DFT results

transition-state theory on r2SCAN+rVV10 predicts that the reaction AsH3(g) → AsH2* + H* (dissociative adsorption) at neighbouring atoms of two dimers in one row (bare Si and bare Si) on clean Si(001) 2×1 (2.36 nm² cell) (remark: this method missed its lab check on barriers; a state with two lone dangling bonds may have a lower, spin-polarized form) has a log₁₀ of the first-order rate constant for reaction from the adsorbed state, in s⁻¹, at 400 °C of 11.0, a log₁₀ of the first-order rate constant for reaction from the adsorbed state, in s⁻¹, at 600 °C of 11.4, a log₁₀ of the first-order rate constant for reaction from the adsorbed state, in s⁻¹, at 800 °C of 11.6 and a log₁₀ of the first-order rate constant for reaction from the adsorbed state, in s⁻¹, at 1000 °C of 11.7.
ωB97M-V//ωB97X-D3(BJ) gives the gas-phase dissociation SnH2(NMe2)⁺ → SnH2⁺ (as loosely held pieces) + NMe2 (remark: not checked against measurements) a ΔE of dissociation at 0 K of 2.62 eV.
scalar-relativistic MP2 predicts that a pair of neutral Li and K atoms in vacuum (lowest electronic state found, head-on collision, by centre-of-mass energy) (remark: not checked against measurements) has an apsis of the collision at 1 eV of 2.060 Å, an apsis of the collision at 3 eV of 1.649 Å, an apsis of the collision at 10 eV of 1.264 Å, an apsis of the collision at 30 eV of 0.968 Å, an apsis of the collision at 100 eV of 0.640 Å and an apsis of the collision at 300 eV of 0.4179 Å.
ωB97M-V/SMD//B3LYP-D4 with no outer waters predicts that aqueous [Au(S2O3)2]³⁻ (linear, singlet, ligand bound by 2 S; ligand, in any protonation state: thiosulfate) has a HOMO eigenvalue of -8.247 eV, a LUMO energy level (E_LUMO, potentially a diffuse state) of 0.729 eV, a solvation energy from a continuum solvent model of -1483.6 kJ/mol and a dipole moment about the center of mass of 9.98 D.
r2SCAN-D4//PBE0-D3(BJ) gives the gas-phase reaction AlH2(NEtMe) → AlH(NEtMe) + H (remark: not checked against measurements) a bond dissociation energy at 298 K (as an enthalpy) of 339.2 kJ/mol.
HSE06-D3(BJ)//r2SCAN+rVV10 with a ωB97M-V cluster correction gives the reaction SnCl2(g) → SnCl2* (addition to dangling bonds; the Sn atom bridges the two sites) at the two atoms of one dimer (bare Ge and bare Ge) on otherwise H-covered Si(001)-2×1 (2.36 nm² cell) (remark: not checked against measurements) a reaction energy ΔE (separated reactants → product) of -1.16 eV.
scalar-relativistic r2SCAN predicts that a pair of neutral He and Tc atoms in vacuum (lowest electronic state found, positive if the Tc end is positive) has a dipole moment function μ(R) at R = 0.3 Å of 0.51 D, a dipole moment function μ(R) at R = 0.35 Å of 0.62 D, a dipole moment function μ(R) at R = 0.4 Å of 0.71 D, a dipole moment function μ(R) at R = 0.45 Å of 0.81 D, a dipole moment function μ(R) at R = 0.5 Å of 0.90 D and a dipole moment function μ(R) at R = 0.6 Å of 1.04 D.
detailed balance with unit sticking on rev-vdW-DF2 predicts that BH2N(C(CH3)(NCH3))(CH3)(ad) on the nickel (111) crystal face (remark: this method missed its lab check on binding energies) has a log₁₀ of the desorption rate coefficient in s⁻¹ at 200 °C of -4.7, a log₁₀ of the desorption rate coefficient in s⁻¹ at 300 °C of -0.4 and a log₁₀ of the desorption rate coefficient in s⁻¹ at 400 °C of 2.6.
CCSD(T)//ωB97X-D3(BJ) gives the process Sc(SiH3)Cl2(g) + e⁻ → Sc(SiH3)Cl⁺(g, rearranged) + Cl(g) + 2e⁻ (remark: not checked against measurements) an Eth (thermochemical, 0 K) of 11.93 eV.
DFT-PBEsol predicts that randomly placed Si atoms on W sites in W2N (I41/amd) (3.1 per 100 lattice sites, or 5% of the W sites) (remark: many defects may have changed form on relaxing) has a shortest Si–Si distance of 2.34 Å, a d_min(Si–N) of 1.75 Å, a d_min(Si–W) of 2.43 Å, a shortest N–N distance of 2.43 Å, a d_min(N–W) of 2.02 Å and a shortest W–W distance of 2.58 Å.
HSE06 on r2SCAN+rVV10 geometries gives Si-doped m-Hf0.5Zr0.5O2 (space group P21/c), 3.12 cat.% Si, with uncompensated O vacancies at 1.56% of O sites (stress-free, one quasi-random Zr16Hf15SiO63 cell) (remark: not checked against measurements) an energy relative to the polar orthorhombic Pca2_1 phase of -49.4 meV per formula unit.
ωB97M-V/SMD//B3LYP-D4 predicts that the breaking of the Ge-O bond in a cluster model of SiGe oxide, Ge(OH)3-OSiH3, on reaction with H3PO4 in the aqueous phase (3 further explicit waters, etchant at 1 mol/L, associative path) (remark: this method missed its lab check) has an electronic energy change from the isolated reactants to the product complex of -52.7 kJ/mol.